Calculated properties

r2SCAN+rVV10 gives the reaction NH2(g) + H* → NH3(g) (abstraction by a radical) at a surface C atom on diamond(110) covered with H (1.07 nm² supercell) a TS distance between the N and H atoms that become bonded of 1.43 Å, a transition-state interatomic distance of the C–H bond broken in the reaction of 1.24 Å and a lower bound on the imaginary vibrational wavenumber of the transition state of 1031 1/cm.
r2SCAN+rVV10 predicts that the reaction N-SiH2(NHtBu)* + NH2 → N-SiH(NHtBu)* + NH3 (hydrogen abstraction by a radical; following N-H* + SiH2(NHtBu)2 → N-SiH2(NHtBu)* + tBuNH2; the grafted Si is bonded to one NH of the surface) on β-Si3N4(0001) with 6.0 NH2 and 6.0 NH per nm² (1.50 nm² cell) has a saddle-point distance R(N···H) of the bond formed in the reaction of 1.65 Å, a saddle-point distance R(Si···H) of the bond broken in the reaction of 1.56 Å and a lower bound for the imaginary frequency ν‡ at the saddle point of 224 1/cm.